Calculated properties

With r2SCAN, we obtain for ScPd2Si2 (space group I4/mmm) an atomic volume of 16.0 Å³ per atom.